Simulation summary

4H-SiC (P63mc), Si_{C}–H_{i} complex, quasi-cubic (k) C site, total magnetic moment 1 μB for q = 0 and 0 μB for q = -1, metastable configuration for q = 0; DFT-r2SCAN (remark: one charge is never the lowest (negative U); such barriers missed their lab check, and real ones can be far lower); classical thermal barrier for electron capture from the 1D configuration-coordinate model, starting charge state 0: 0.99 eV; electron capture barrier from Marcus theory (initial charge state 0): 1.16 eV; ΔE_b for hole capture, q = -1 (classical, from potential energy curves along the configuration coordinate): 0.89 eV; Marcus barrier for hole capture in charge state -1: 0.62 eV
sapphire (Al2O3), point defect Pb_{Al}, total spin moment of 0 μB in the +1 charge state and 1 μB in the 0 charge state; DD-r2SCAN (remark: such barriers missed their lab check, and real ones can be far lower); classical thermal barrier for electron capture from the 1D configuration-coordinate model, starting charge state +1: 1.50 eV; electron capture barrier from Marcus theory (initial charge state +1): 1.63 eV; Marcus barrier for hole capture in charge state 0: 1.95 eV
β-Si3N4 (P63/m), C_{Si}–V_{N} complex, N sublattice position coordinated by 3 Si atoms, mean separation 1.74 Å, total spin magnetization 1 μB (charge state -2), 0 μB (charge state -3), metastable state of the -3 defect; DFT-r2SCAN (remark: the same atoms are lower as another defect; such barriers missed their lab check, and real ones can be far lower); classical thermal barrier for electron capture from the 1D configuration-coordinate model, starting charge state -2: 0.18 eV; electron capture barrier from Marcus theory (initial charge state -2): 0.18 eV
monoclinic HfO2, Si_{Hf}–Si_{Hf} complex, total spin moment of 1 μB in the +1 charge state and 0 μB in the 0 charge state; DFT-HSE06 (remark: such barriers missed their lab check, and real ones can be far lower); classical thermal barrier for electron capture from the 1D configuration-coordinate model, starting charge state +1: 1.01 eV
HfZrO4 (Pc), point defect Fe_{Hf}, spin magnetic moments of 4 and 5 μB in charge states +2 and +1, respectively, metastable in charge state +2; DFT-r2SCAN (remark: the same atoms are lower as another defect; may be a broken-symmetry spin state; the spin is unsure; a lower electronic state was found; the carrier changes its orbital on the way; the host also self-traps holes; such barriers missed their lab check, and real ones can be far lower); ΔE_b for hole capture, q = +1 (classical, from potential energy curves along the configuration coordinate): 0.10 eV
InGaZnO4 (P2/m), Al on Ga's site next to interstitial F, with its cations ordered, net spin 3 μB at charge +2 and 2 μB at charge +1; HISS (remark: the same atoms are lower as another defect; such barriers missed their lab check, and real ones can be far lower); ΔE_b for hole capture, q = +1 (classical, from potential energy curves along the configuration coordinate): 0.13 eV
CaF2 (Fm-3m), Y on Ca's site, net spin 0 μB at charge +1 and 1 μB at charge 0; HISS (remark: one charge is never the lowest (negative U); from an extrapolated curve; such barriers missed their lab check, and real ones can be far lower); classical thermal barrier for electron capture from the 1D configuration-coordinate model, starting charge state +1: 0.14 eV; electron capture barrier from Marcus theory (initial charge state +1): 0.16 eV
GaP, point defect Ag_{Ga}, total spin moment of 2 μB in the 0 charge state and 1 μB in the -1 charge state; DFT-HSE06 (remark: the spin is unsure; from an extrapolated curve; such barriers missed their lab check, and real ones can be far lower); ΔE_b for hole capture, q = -1 (classical, from potential energy curves along the configuration coordinate): 0.26 eV
BN (F-43m), Zn on B's site, net spin 1 μB at charge 0 and 0 μB at charge -1; DD-r2SCAN (remark: from an extrapolated curve; such barriers missed their lab check, and real ones can be far lower); ΔE_b for hole capture, q = -1 (classical, from potential energy curves along the configuration coordinate): 0.52 eV
MgO, point defect Tc_{Mg}, total spin moment of 2 μB in the +1 charge state and 1 μB in the 0 charge state; DD-r2SCAN (remark: the carrier changes its orbital on the way; from an extrapolated curve; such barriers missed their lab check, and real ones can be far lower); classical thermal barrier for electron capture from the 1D configuration-coordinate model, starting charge state +1: 0.88 eV
GaN, Ge_{Ga}–N_{i} complex, total spin moment of 1 μB in the +1 charge state and 0 μB in the 0 charge state; DD-r2SCAN (remark: such barriers missed their lab check, and real ones can be far lower); classical thermal barrier for electron capture from the 1D configuration-coordinate model, starting charge state +1: 0.35 eV; electron capture barrier from Marcus theory (initial charge state +1): 0.21 eV; Marcus barrier for hole capture in charge state 0: 0.51 eV
wurtzite AlN (P63mc), C on Al's site, net spin 1 μB at charge 0 and 0 μB at charge -1; DFT-HSE06 (remark: from an extrapolated curve; such barriers missed their lab check, and real ones can be far lower); ΔE_b for hole capture, q = -1 (classical, from potential energy curves along the configuration coordinate): 1.07 eV
α-quartz SiO2 (P3221), Zr on Si's site next to interstitial Li, net spin 0 μB at charge +1 and 1 μB at charge 0; DFT-HSE06 (remark: from an extrapolated curve; such barriers missed their lab check, and real ones can be far lower); classical thermal barrier for electron capture from the 1D configuration-coordinate model, starting charge state +1: 0.05 eV
C (Fd-3m), point defect Li_{C}, total spin moment of 1 μB in the -2 charge state and 0 μB in the -3 charge state; DFT-r2SCAN (remark: an unsure charge correction; the carrier changes its orbital on the way; such barriers missed their lab check, and real ones can be far lower); classical thermal barrier for electron capture from the 1D configuration-coordinate model, starting charge state -2: 0.06 eV; electron capture barrier from Marcus theory (initial charge state -2): 0.15 eV
monoclinic ZrO2 (P21/c), Mg on Zr's site, net spin 1 μB at charge +1 and 0 μB at charge 0; DFT-HSE06 (remark: the same atoms are lower as another defect; the host also self-traps holes; from an extrapolated curve; such barriers missed their lab check, and real ones can be far lower); ΔE_b for hole capture, q = 0 (classical, from potential energy curves along the configuration coordinate): 0.03 eV; Marcus barrier for hole capture in charge state 0: 0.06 eV
Si, Bi_{Si}–Te_{Si} complex, total spin moment of 1 μB in the +2 charge state and 0 μB in the +1 charge state; DFT-HSE06 (remark: one charge is never the lowest (negative U); it has rearranged away from the named sites; the pair isn't bound at some charges; one vibration describes it poorly; such barriers missed their lab check, and real ones can be far lower); ΔE_b for hole capture, q = +1 (classical, from potential energy curves along the configuration coordinate): 0.11 eV; Marcus barrier for hole capture in charge state +1: 0.09 eV